Simulation summary

| Crystal | Symmetry | Theory | States at the Fermi level [per eV per atom] |
|---|---|---|---|
| La2IBr2 | C2/m | r2SCAN+rVV10 | 0.42 |
| Ba3MgIn3 | C2/m | r²SCAN | 0.94 |